Calculated properties

* aqueous-phase scission of the zirconium–oxygen bond in Zr(OH)3-OZr(OH)3 (a molecular model for ZrO2) by H3PO4, with 6 extra explicit water molecules and 1 M etchant, route where the new group first attaches to the metal: B3LYP-D4/C-PCM (remark: this method missed its lab check; the metal has fewer neighbors than in many solids, so may react far more easily than its film; the metal may hold too few waters; ωB97M-V's barriers on metals are below measured ones; forms with a further bridge, which can be much lower, were left out) Gibbs free energy increase at 25 °C between the two points that define the ωB97M-V barrier 45.2 kJ mol⁻¹